DFT results

interstitial O2 molecule in amorphous In-Ga-Zn oxide (In:Ga:Zn = 1:4:1), cavity-adjacent position occupied in the 0 charge state by spin-triplet O2, both O atoms uncoordinated by metal by HSE06 (remark: a learned potential made the glass; not checked against measurements, and a related check on crystals missed; one site in one model) => correlation energy U -0.51 eV
self-trapped holes (a peroxide at charge +2) in amorphous In-Ga-Zn oxide (In:Ga:Zn = 10:1:1), on atoms within a few Å of an O site at the top of the valence band, originally bonded to Ga at 1.90 Å, Zn at 2.07 Å, In at 2.20 Å, In at 2.27 Å by HSE06 (remark: a learned potential made the glass; not checked against measurements, and a related check on crystals missed; a single hole may be bound too weakly; one site in one model) => correlation energy U -0.98 eV
an interstitial O2 molecule in amorphous In-Ga-Zn oxide (In:Ga:Zn = 1:1:4), at a site beside a void where it rests at charge 0 as a triplet O2 molecule, with O bonded to Zn at 2.48 Å, and O bonded to no metal by HSE06 (relaxed in HSE06) (remark: a learned potential made the glass; not checked against measurements, and a related check on crystals missed; one site in one model) => correlation energy U 0.19 eV
O vacancy in the near-interface region of crystalline monoclinic HfO2(001) on amorphous SiO2, distance from interface 1 into m-HfO2: 0.7 Å, site bonded to 2 hafnium atoms by HSE06 (remark: one site in one model; this method missed its lab check) => U_eff (q = +1) 0.60 eV
nitrogen incorporated in place of oxygen in an amorphous oxide of In, Ga and Zn in the atomic ratio 2:3:1, O site, defect-free cell: d(O–Ga) = 1.86 Å, d(O–Zn) = 2.05 Å, d(O–In) = 2.10, 2.30 Å by DD-PBE0 (remark: a learned potential made the glass; not checked against measurements, and a related check on crystals missed; a single hole may be bound too weakly; one site in one model) => correlation energy U -1.07 eV
N_O defect in amorphous InGaZnO4 with a low mass density of 5.53 g cm⁻³, avg. over sites by HSE06 (remark: a learned potential made the glass; not checked against measurements, and a related check on crystals missed; a single hole may be bound too weakly) => correlation energy U -0.05 eV
one N atom replacing one O atom in amorphous In-Zn oxide (In:Zn atomic ratio 1:5), at an O position whose bonds to Zn were 1.95, 1.96, 1.96 and 2.01 Å long before the defect was created by r2SCAN (remark: a learned potential made the glass; not checked against measurements, and a related check on crystals missed; a single hole may be bound too weakly; one site in one model) => correlation energy U 0.29 eV
O interstitial near the amorphous Al2O3/amorphous InGaZn4O7 interface, 7.0 Å into the amorphous InGaZn4O7 from interface 2, bonded to 1 In + 3 Zn at charge +2, bonded to 1 Ga + 2 In + 1 Zn at charge -2 by HISS (remark: one site in one model; the defect moves or rebonds away from this site; the same calculation in HSE06 missed its lab check) => U_eff (q = +1) 0.10 eV, U_eff (q = 0) 1.06 eV
O interstitial near the amorphous HfO2/amorphous InGaZn4O7 interface, 1.2 Å from interface 1 in a-HfO2, bonded to 2 O for q = +2 and to 2 Hf + 1 Zn for q = -2 by r2SCAN (remark: one site in one model; includes a wider rearrangement of the stack; the defect moves or rebonds away from this site; the same calculation in HSE06 missed its lab check) => U_eff (q = -1) -0.03 eV
O interstitial in amorphous In-Ga-Zn-O (In:Ga:Zn = 5:1:3), at a site where it rests at charge 0 as a peroxide ion, with O bonded to Zn at 2.02 Å, Zn at 2.03 Å, In at 2.40 Å, and O bonded to In at 2.13 Å, In at 2.14 Å by HSE06 (remark: a learned potential made the glass; not checked against measurements, and a related check on crystals missed; a single hole may be bound too weakly; one site in one model; includes a lasting rearrangement of the glass) => correlation energy U -0.82 eV
interstitial O near the interface of amorphous Al2O3 on amorphous InGa3Zn2O8, 1.6 Å into the amorphous InGa3Zn2O8 from interface 2, bonded to 1 O at charge +2, bonded to 2 Ga + 1 Zn at charge -2 by HSE06 (remark: one site in one model; includes a wider rearrangement of the stack; this method missed its lab check) => U_eff (q = 0) 0.75 eV, U_eff (q = -1) -1.06 eV
silicon monovacancy near the interface of Si4O5N2 with the (001) face of silicon, site with 4 bonded Si neighbours, 1.8 Å into Si from interface 2 by r2SCAN (remark: one site in one model; includes a wider rearrangement of the stack; not converged with the cell's size; the same calculation in HSE06 missed its lab check) => U_eff (q = +1) 0.21 eV, U_eff (q = 0) 0.65 eV, U_eff (q = -1) 0.56 eV
self-trapped holes (a peroxide at charge +2) in amorphous In-Zn oxide (In:Zn = 2:1), on atoms within a few Å of an O site at the top of the valence band, originally bonded to Zn at 1.90 Å, Zn at 2.06 Å, In at 2.19 Å, In at 2.34 Å by HISS (remark: a learned potential made the glass; not checked against measurements, and a related check on crystals missed; a single hole may be bound too weakly; one site in one model) => correlation energy U -1.25 eV
N on O's site in amorphous In-Zn oxide (In:Zn = 5:1), at an O site originally bonded to In at 2.06 Å, In at 2.13 Å, In at 2.24 Å by DD-PBE0 (remark: a learned potential made the glass; not checked against measurements, and a related check on crystals missed; a single hole may be bound too weakly; one site in one model; includes a lasting rearrangement of the glass) => correlation energy U -0.07 eV
Si vacancy near the interface of SiO2 on 4H-SiC(11-20), 4-fold C-coordinated site in 4H-SiC, 6.8 Å away from interface 2 by r2SCAN (remark: one site in one model; the defect moves or rebonds away from this site; the same calculation in HSE06 missed its lab check) => U_eff (q = +1) 0.69 eV, U_eff (q = 0) -0.40 eV, U_eff (q = -1) 0.85 eV
H interstitial at the SiO2/Si0.75Ge0.25(001) interface (Si0.75Ge0.25 strained to Si), 6.8 Å from interface 2 on the Si0.75Ge0.25 side, q = +1: bonded to 1 Ge and 1 Si, q = -1: bonded to 1 Si by TASK (remark: one site in one model; its depth differs with its charge; the same calculation in HSE06 missed its lab check) => U_eff (q = 0) -0.21 eV